Calculated properties

[optB86b-vdW] untwisted double-layer WSe₂ with staggered AbA BcB stacking order, P = 2 GPa along the layer normal, ABC notation starting at the bottom, uppercase for anion sites (remark: not checked against measurements): valence band maximum relative to the vacuum above = -5.088 eV, conduction band minimum relative to the vacuum above = -3.864 eV
[optB86b-vdW] monolayer WSe₂ sandwiched between two MoSe₂ monolayers in AbA BcB CaC registry (lettered from the bottom), registry given bottom first, anions in caps, strained to a shared lattice constant a (remark: not checked against measurements): valence band maximum relative to the vacuum above = -5.214 eV, conduction band minimum relative to the vacuum above = -4.153 eV